cleavage of the Si–O bond by H3PO4 in water for the Si(OSiH3)(OH)2-OSiH3 cluster model of SiO2, extra explicit waters: 2, etchant: 1 M, mechanism: associative by ωB97M-V/SMD//B3LYP-D4 (remark: this method missed its lab check) -> ΔG of the reactant complex vs. separated reactants (25 °C) 20.0 kJ mol⁻¹, free energy of the Si–O bond-forming transition state TS1 relative to the isolated reactants at 25 °C 43.7 kJ mol⁻¹, G(first intermediate, adduct) − G(separated reactants) at 25 °C 40.0 kJ mol⁻¹, TS2 free energy referenced to the free reactants (H-transfer step, T = 25 °C) 67.4 kJ mol⁻¹, free energy of intermediate 2 (an adduct) with respect to the isolated reactants at 25 °C 60.0 kJ mol⁻¹, G(product complex) − G(separated reactants) at 25 °C 22.3 kJ mol⁻¹
F⁻-mediated splitting of In(OH)F(H2O)-OIn(OH)2(H2O) (In2O3 model cluster) at its In–O bond under aqueous conditions, pathway with the entering group first bound to the metal, at 1 M etchant with 3 more explicit waters by ωB97M-V/SMD//B3LYP-D4 (remark: this method missed its lab check; includes the metal's uptake of water; the metal may hold too few waters; forms with a further bridge, which can be much lower, were left out) -> ΔG of the reactant complex vs. separated reactants (25 °C) -51.5 kJ mol⁻¹, G(product complex) − G(separated reactants) at 25 °C -28.1 kJ mol⁻¹
Si-Cl bond cleavage in Si(SiH3)3-Cl (cluster model of halogen-etched Si) by aqueous HF2⁻, extra explicit waters: 2, etchant: 1 M, mechanism: associative by DLPNO-CCSD(T)/CBS//B3LYP-D4 plus ωB97M-V/SMD solvation (remark: this method missed its lab check) -> ΔG of the reactant complex vs. separated reactants (25 °C) 22.5 kJ mol⁻¹, Gibbs free energy change for forming the intermediate adduct from the separated reactants at 25 °C -4.8 kJ mol⁻¹, G(product complex) − G(separated reactants) at 25 °C -19.0 kJ mol⁻¹
the aqueous cleavage of the Si-Si bond of SiH3-SiH3 (a cluster model of silicon) by HF2⁻, 2 further explicit waters, etchant at 1 mol/L, associative path by ωB97M-V/SMD//B3LYP-D4 (remark: this method missed its lab check) -> ΔG of the reactant complex vs. separated reactants (25 °C) 29.2 kJ mol⁻¹, free energy of the Si–F bond-forming transition state TS1 relative to the isolated reactants at 25 °C 66.9 kJ mol⁻¹, G(first intermediate, adduct) − G(separated reactants) at 25 °C 61.7 kJ mol⁻¹, relative free energy of the bond-cleaved second intermediate bearing a new group on its center (25 °C, sum of isolated reactants set to zero) 89.4 kJ mol⁻¹, ΔG of TS3 vs. separated reactants (Si-F bond forming, 3 H transfers, 25 °C) 92.3 kJ mol⁻¹, G(product complex) − G(separated reactants) at 25 °C -85.3 kJ mol⁻¹
cleavage of the Mo–O bond by H3PO4 in water for the MoO2(OH)-OMoO2OH cluster model of MoO3, 1 M etchant, no further explicit water, pathway beginning with the metal binding the incoming group by ωB97M-V/C-PCM//B3LYP-D4 (remark: this method missed its lab check; includes the metal's uptake of water; the metal may hold too few waters; forms with a further bridge, which can be much lower, were left out) -> ΔG of the reactant complex vs. separated reactants (25 °C) 11.8 kJ mol⁻¹, free energy of the Mo–O bond-forming transition state TS1 relative to the isolated reactants at 25 °C -1.3 kJ mol⁻¹, G(first intermediate) − G(separated reactants) at 25 °C (intermediate with the bond intact and a new non-water group on the metal) -15.1 kJ mol⁻¹, TS2 free energy referenced to the free reactants (H-transfer step, T = 25 °C) 15.7 kJ mol⁻¹, Gibbs energy of the 2nd intermediate with respect to the infinitely separated reactants at 25 °C (bond retained, new group other than water coordinated to the metal) 13.1 kJ mol⁻¹, Gibbs free energy of TS3 (Mo-O bond cleavage) relative to the separated reactants at 25 °C 29.1 kJ mol⁻¹
Si–C bond cleavage in the low-k organosilicate cluster model Si(OH)F2–CH3 by OH⁻ with N(CH3)4⁺ in aqueous solution, with 3 extra water molecules treated explicitly, 1 mol L⁻¹ preassembled etchant, via an associative pathway by r²SCAN-D4/SMD//B3LYP-D4 (remark: this method missed its lab check) -> ΔG of the reactant complex vs. separated reactants (25 °C) -31.3 kJ mol⁻¹, Gibbs free energy of the first transition state (Si-O bond formation and 2 H transfers) relative to the separated reactants at 25 °C 28.2 kJ mol⁻¹, Gibbs free energy change for forming the intermediate adduct from the separated reactants at 25 °C -27.1 kJ mol⁻¹, ΔG_TS2 relative to the free reactants (Si-C breaking with H transfer, T = 25 °C) 100.5 kJ mol⁻¹, G(product complex) − G(separated reactants) at 25 °C -133.5 kJ mol⁻¹
cleavage of the Ga–N bond by HF in water for the Ga(OH)2(H2O)-NH2 cluster model of GaN, pathway with the entering group first bound to the metal, at 1 M etchant with 3 more explicit waters by ωB97M-V/C-PCM//B3LYP-D4 (remark: this method missed its lab check; includes the metal's uptake of water; the metal may hold too few waters) -> ΔG of the reactant complex vs. separated reactants (25 °C) -0.7 kJ mol⁻¹
breaking of the Y-O bond in a cluster model of Y2O3, Y(OH)2(H2O)-OY(OH)2(H2O), by aqueous H2O2 along a pathway that preserves the latter's O-O bond, pathway with the entering group first bound to the metal, at 1 M etchant with 3 more explicit waters by r²SCAN-D4/SMD//B3LYP-D4 (remark: this method missed its lab check; includes the metal's uptake of water; the metal may hold too few waters; forms with a further bridge, which can be much lower, were left out) -> ΔG of the reactant complex vs. separated reactants (25 °C) -84.7 kJ mol⁻¹, free energy of the Y–O bond-forming transition state TS1 relative to the isolated reactants at 25 °C -57.2 kJ mol⁻¹, G(intermediate) − G(separated reactants) at 25 °C (bond intact, new non-aqua ligand on the metal) -104.4 kJ mol⁻¹, ΔG_TS2 relative to the free reactants (Y-O breaking, T = 25 °C) -66.5 kJ mol⁻¹, G(product complex) − G(separated reactants) at 25 °C -81.9 kJ mol⁻¹
aqueous cleavage of the Ge-Si bond of Ge(OH)2-Si on an edge of a ten-atom cage cut from silicon and capped with H, as on a (100) face, with Si elsewhere (a cluster model of SiGe) by HF, extra explicit waters: 3, etchant: 1 M, mechanism: associative by LC-ωPBE-D3(BJ)/SMD//B3LYP-D4 (remark: this method missed its lab check) -> ΔG of the reactant complex vs. separated reactants (25 °C) 13.0 kJ mol⁻¹, free energy of the Ge–F bond-forming transition state TS1 relative to the isolated reactants at 25 °C 63.6 kJ mol⁻¹, G(first intermediate, adduct) − G(separated reactants) at 25 °C 59.9 kJ mol⁻¹, relative free energy of the bond-cleaved second intermediate bearing a new group on its center (25 °C, sum of isolated reactants set to zero) 142.5 kJ mol⁻¹, Gibbs free energy of TS3 (2 H transfers) relative to the separated reactants at 25 °C 140.4 kJ mol⁻¹, G(product complex) − G(separated reactants) at 25 °C 9.8 kJ mol⁻¹
aqueous-phase rupture of the Si–O linkage by HF in zirconium silicate modeled as the cluster SiF3-OZr(OH)3, extra explicit waters: 3, etchant: 1 M, mechanism: associative by LC-ωPBE-D3(BJ)/SMD//B3LYP-D4 (remark: this method missed its lab check; includes the metal's uptake of water; the metal may hold too few waters; forms with a further bridge, which can be much lower, were left out) -> ΔG of the reactant complex vs. separated reactants (25 °C) -43.3 kJ mol⁻¹, free energy of the Si–F bond-forming transition state TS1 relative to the isolated reactants at 25 °C -28.1 kJ mol⁻¹, G(first intermediate, adduct) − G(separated reactants) at 25 °C -55.5 kJ mol⁻¹, Gibbs free energy of TS2 (2 H transfers) relative to the separated reactants at 25 °C -14.4 kJ mol⁻¹, free energy of intermediate 2 (an adduct) with respect to the isolated reactants at 25 °C -37.0 kJ mol⁻¹, ΔG(TS3, Si–O formation) vs. separated reactants at 25 °C -23.0 kJ mol⁻¹
Si-O bond-cleavage reaction of Si(C(CH3)3)(OH)2-OSiH3 with HF in aqueous medium (cluster model of low-k film or silane monolayer), extra explicit waters: 3, etchant: 1 M, mechanism: associative by PBE0-D3(BJ)/SMD//B3LYP-D4 (remark: this method missed its lab check) -> ΔG of the reactant complex vs. separated reactants (25 °C) 14.9 kJ mol⁻¹, first transition-state free energy with respect to infinitely separated reactants (silicon–fluorine bond formation and hydrogen transfer, 25 °C) 81.1 kJ mol⁻¹, G(first intermediate, adduct) − G(separated reactants) at 25 °C 73.9 kJ mol⁻¹, free energy of intermediate 2 (an adduct) with respect to the isolated reactants at 25 °C 64.5 kJ mol⁻¹, G(product complex) − G(separated reactants) at 25 °C 6.3 kJ mol⁻¹
breaking of the Ge-O bond in a cluster model of SiGe, GeH(SiH3)2-OH, by aqueous H2O2 along a pathway that preserves the latter's O-O bond, adduct-free direct pathway, 1 M etchant, 3 added explicit waters by ωB97M-V/C-PCM//B3LYP-D4 (remark: this method missed its lab check) -> ΔG of the reactant complex vs. separated reactants (25 °C) 22.2 kJ mol⁻¹, free energy of activation (ΔG‡) measured from the separate reactants for replacing one Ge-O bond by a new Ge-O bond with 4 hydrogen transfers at 25 °C 93.6 kJ mol⁻¹, G(product complex) − G(separated reactants) at 25 °C 19.2 kJ mol⁻¹
cleavage of the Si–Ge bond by HF in water for the Si(OH)3-Ge(GeH3)3 cluster model of SiGe, extra explicit waters: 3, etchant: 1 M, mechanism: associative by PBE0-D3(BJ)/SMD//B3LYP-D4 (remark: this method missed its lab check) -> ΔG of the reactant complex vs. separated reactants (25 °C) 8.3 kJ mol⁻¹, Gibbs free energy of the first transition state (Si-F bond formation and 2 H transfers) relative to the separated reactants at 25 °C 50.4 kJ mol⁻¹, G(first intermediate, adduct) − G(separated reactants) at 25 °C 44.6 kJ mol⁻¹, ΔG_TS2 relative to the free reactants (Si-Ge breaking, T = 25 °C) 43.7 kJ mol⁻¹, relative free energy of the bond-cleaved second intermediate bearing a new group on its center (25 °C, sum of isolated reactants set to zero) 22.4 kJ mol⁻¹, Gibbs energy ΔG of transition state 3 (hydrogen transfer step) with respect to infinitely separated reactants at 25 °C 20.6 kJ mol⁻¹
the aqueous cleavage of the Si-O bond of SiH(CH3)2-OSiH3 (a cluster model of a silylated oxide or low-k film) by water (helped by H3PO4), 3 further explicit waters, etchant at 1 mol/L, associative path by ωB97M-V/C-PCM//B3LYP-D4 (remark: this method missed its lab check) -> ΔG of the reactant complex vs. separated reactants (25 °C) 26.7 kJ mol⁻¹, Gibbs free energy of the first transition state (Si-O bond formation and 2 H transfers) relative to the separated reactants at 25 °C 106.5 kJ mol⁻¹, Gibbs free energy change for forming the intermediate adduct from the separated reactants at 25 °C 102.4 kJ mol⁻¹, G(product complex) − G(separated reactants) at 25 °C 38.2 kJ mol⁻¹
HF2⁻-induced Si-O bond cleavage of the Si(CF3)(OH)2-OSiH3 cluster (low-k film or silane monolayer model) in aqueous solution, extra explicit waters: 3, etchant: 1 M, mechanism: associative by r²SCAN-D4/SMD//B3LYP-D4 (remark: this method missed its lab check) -> ΔG of the reactant complex vs. separated reactants (25 °C) -5.3 kJ mol⁻¹, free energy of the Si–F bond-forming transition state TS1 relative to the isolated reactants at 25 °C 9.8 kJ mol⁻¹, G(first intermediate, adduct) − G(separated reactants) at 25 °C -20.9 kJ mol⁻¹, free energy of intermediate 2 (an adduct) with respect to the isolated reactants at 25 °C 4.9 kJ mol⁻¹, Gibbs free energy of TS3 (Si-O bond cleavage) relative to the separated reactants at 25 °C 9.7 kJ mol⁻¹, G(product complex) − G(separated reactants) at 25 °C -30.9 kJ mol⁻¹
Si-Si bond cleavage by aqueous HF2⁻ in the Si(OSiH3)(SiH3)2-SiH3 cluster model of silicon beneath its native oxide, extra explicit waters: 3, etchant: 1 M, mechanism: associative by ωB97M-V/C-PCM//B3LYP-D4 (remark: this method missed its lab check) -> ΔG of the reactant complex vs. separated reactants (25 °C) 39.6 kJ mol⁻¹, Gibbs free energy of the first transition state (Si-F bond formation and 2 H transfers) relative to the separated reactants at 25 °C 58.9 kJ mol⁻¹, G(first intermediate, adduct) − G(separated reactants) at 25 °C 43.0 kJ mol⁻¹, relative free energy of the bond-cleaved second intermediate bearing a new group on its center (25 °C, sum of isolated reactants set to zero) 78.4 kJ mol⁻¹, G(product complex) − G(separated reactants) at 25 °C -86.3 kJ mol⁻¹